DFT results

Task: estimate the PBEsol result for ZrTi3O8 (space group Cm).
Answer: alloy formation enthalpy from the C2/m parent compounds TiO2 and ZrO2 15.19 meV atom⁻¹

Q: What does SevenNet-l3i5 (machine-learned potential) give for ZrTiO4 (space group Cm)?
A: The alloy formation enthalpy from the C2/m parent compounds TiO2 and ZrO2 is 27.77 meV atom⁻¹.